First-principles data

Crystal  System  Functional  Remark  Result
gas-phase reaction S(NEt2)2 → S(NEt2) + NEt2  -  PBE0-D3(BJ)  not checked against measurements  DH_298 (bond dissociation enthalpy) 182.7 kJ mol⁻¹; entropy of reaction, ΔS_rxn (T = 298 K, P = 1 bar) 200 J/(mol K)
gas-phase reaction Zn(acac)2 → Zn(acac) + acac  acac: acetylacetonato  ωB97M(2)//PBE0-D3(BJ)  not checked against measurements  DH_298 (bond dissociation enthalpy) 420.2 kJ mol⁻¹
gas-phase reaction MoO2Br2 → MoO2Br + Br  -  r²SCAN-D4//PBE0-D3(BJ)  -  DH_298 (bond dissociation enthalpy) 367.1 kJ mol⁻¹
the gas-phase reaction SiMe(OMe)3 → Si(OMe)3 + Me  -  PBE0-D3(BJ)  -  DH_298 (bond dissociation enthalpy) 393.2 kJ mol⁻¹; entropy of reaction, ΔS_rxn (T = 298 K, P = 1 bar) 158 J/(mol K)
gas-phase reaction V(OEt)4 → V(OEt)3 + OEt  -  ωB97M-V//PBE0-D3(BJ)  not checked against measurements  DH_298 (bond dissociation enthalpy) 328.6 kJ mol⁻¹; G(products) − G(reactants) at 298 K and 1 bar 264 kJ mol⁻¹; G(products) − G(reactants) at 500 K and 1 bar 219 kJ mol⁻¹; G(products) − G(reactants) at 700 K and 1 bar 175 kJ mol⁻¹
gas-phase reaction GaMeF2 → GaF2 + Me  -  ωB97M-V//PBE0-D3(BJ)  not checked against measurements  DH_298 (bond dissociation enthalpy) 325.9 kJ mol⁻¹; G(products) − G(reactants) at 298 K and 1 bar 282 kJ mol⁻¹; G(products) − G(reactants) at 500 K and 1 bar 251 kJ mol⁻¹; G(products) − G(reactants) at 700 K and 1 bar 220 kJ mol⁻¹
gas-phase reaction Ru(PhEt)(cod) → Ru(PhEt) + cod  PhEt: ethylbenzene, cod: 1,5-cyclooctadiene  ωB97M(2)//PBE0-D3(BJ)  not checked against measurements; far from the other functionals  DH_298 (bond dissociation enthalpy) 414.8 kJ mol⁻¹
gas-phase reaction ZnMe(NCO) → ZnMe + NCO  -  ωB97M-V//PBE0-D3(BJ)  not checked against measurements  DH_298 (bond dissociation enthalpy) 445.1 kJ mol⁻¹; G(products) − G(reactants) at 298 K and 1 bar 402 kJ mol⁻¹; G(products) − G(reactants) at 500 K and 1 bar 370 kJ mol⁻¹; G(products) − G(reactants) at 700 K and 1 bar 338 kJ mol⁻¹
gas-phase reaction Mn(CF3)(CO)5 → Mn(CO)5 + CF3  -  PBE0-D3(BJ)  -  DH_298 (bond dissociation enthalpy) 212.0 kJ mol⁻¹; entropy of reaction, ΔS_rxn (T = 298 K, P = 1 bar) 171 J/(mol K)
gas-phase reaction Ti(NH2)(NMe2)3 → Ti(NMe2)3 + NH2  -  ωB97M-V//PBE0-D3(BJ)  not checked against measurements  DH_298 (bond dissociation enthalpy) 365.7 kJ mol⁻¹; G(products) − G(reactants) at 298 K and 1 bar 322 kJ mol⁻¹; G(products) − G(reactants) at 500 K and 1 bar 292 kJ mol⁻¹; G(products) − G(reactants) at 700 K and 1 bar 263 kJ mol⁻¹
the gas-phase reaction AlMe2(OPh) → AlMe2 + OPh  -  CCSD(T)//PBE0-D3(BJ)  not checked against measurements  DH_298 (bond dissociation enthalpy) 429.5 kJ mol⁻¹
gas-phase reaction Sb(NEtMe)3 → Sb(NEtMe)2 + NEtMe  -  ωB97M-V//PBE0-D3(BJ)  not checked against measurements  DH_298 (bond dissociation enthalpy) 230.3 kJ mol⁻¹; G(products) − G(reactants) at 298 K and 1 bar 165 kJ mol⁻¹; G(products) − G(reactants) at 500 K and 1 bar 120 kJ mol⁻¹; G(products) − G(reactants) at 700 K and 1 bar 77 kJ mol⁻¹
gas-phase reaction YCl2(NHtBu) → YCl2 + NHtBu  -  ωB97M(2)//PBE0-D3(BJ)  not checked against measurements  DH_298 (bond dissociation enthalpy) 396.7 kJ mol⁻¹
gas-phase reaction TaCl4(dmp) → TaCl4 + dmp  dmp: 3-dimethylaminopropyl  ωB97M(2)//PBE0-D3(BJ)  not checked against measurements  DH_298 (bond dissociation enthalpy) 325.4 kJ mol⁻¹
the gas-phase reaction SnMe3(NCO) → SnMe3 + NCO  -  PBE0-D3(BJ)  not checked against measurements  DH_298 (bond dissociation enthalpy) 400.9 kJ mol⁻¹; entropy of reaction, ΔS_rxn (T = 298 K, P = 1 bar) 149 J/(mol K)
gas-phase reaction AsCl2I → AsCl2 + I  -  CCSD(T)//PBE0-D3(BJ)  -  DH_298 (bond dissociation enthalpy) 183.1 kJ mol⁻¹